Within harmonic transition-state theory on r2SCAN+rVV10//rev-vdW-DF2, (CH3)2NNH2* → CH3N(CH2)NH2* + H* on Mo(110) precovered with 2.7 CH2CHCH2/nm² (surface cell area 1.12 nm²) (remark: the same calculation in rev-vdW-DF2 missed its lab check on clean surfaces' barriers; may be too fast, as any rise to the separated fragments isn't counted) is found to have a log10 of the forward rate constant in s⁻¹ at 200 °C of 9.0, a log10 of the forward rate constant in s⁻¹ at 300 °C of 9.5 and a log10 of the forward rate constant in s⁻¹ at 400 °C of 9.8.